DFT results

With mBEEF, we obtain for NiPtGeO6 (space group Cm) a CBM effective mass of 1.96 m_e. With HSE06, we obtain for SnZnSe2 (space group P63mc) a CBM effective mass of 0.38 m_e. Calculations on Cs2KAt3 (space group P-3m1) with r2SCAN+SOC yield a CBM effective mass of 0.29 m_e. Calculations on Y3Ga2InN6 (space group C2/m) with PBEsol (remark: doubtful: the gap is so narrow that the bands may be inverted) yield a CBM effective mass of 0.09 m_e. With GLLB-SC, we obtain for SrSiAs2 (space group I-42d) a CBM effective mass of 0.41 m_e. Calculations on titanium orthosilicate (space group I-4m2) with r2SCAN (remark: doubtful) yield a CBM effective mass of 3.84 m_e. With vdW-DF, we obtain for Mg2Pb4S5Se (space group Pmm2) a CBM effective mass of 0.28 m_e. Calculations on BeCdGe2As4 (space group I-4) with PBEsol (remark: doubtful) yield a CBM effective mass of 0.19 m_e. With PBEsol, we obtain for Cs4Na2Li2TeSe3 (space group Fmm2) a CBM effective mass of 0.24 m_e. With HSE06, we obtain for Ag2BiGaTe4 (space group I-4) a CBM effective mass of 0.36 m_e. With r2SCAN, we obtain for Mg2PdO4 (space group Cmmm) (remark: doubtful) a CBM effective mass of 0.75 m_e. With r2SCAN, we obtain for SrGaAlTe2S2 (space group Pnc2) a CBM effective mass of 0.37 m_e. With mBJ, we obtain for YZnSbO (space group P4/nmm) a CBM effective mass of 0.92 m_e. Calculations on Ag3NbSeTe3 (space group R3m) with HLE17 yield a CBM effective mass of 0.50 m_e. With PBEsol, we obtain for Cs2TaOBr5 (space group I4mm) (remark: doubtful) a CBM effective mass of 1.12 m_e. With r2SCAN, we obtain for TlInPbBr2I2 (space group Cm) a CBM effective mass of 0.54 m_e.